Computed values

With DFT-r2SCAN, we obtain for BaGaB4O8(OH)·H2O (space group P-1) an electron density of states mass of 0.55 m_e, an effective density of conduction states at 300 K of 1e+19 per cm³, a distance to the next conduction band of 1.48 eV, a hole mass of 8.4 m_e, a hole density of states mass of 8.9 m_e and an effective density of valence states at 300 K of 6.7e+20 per cm³.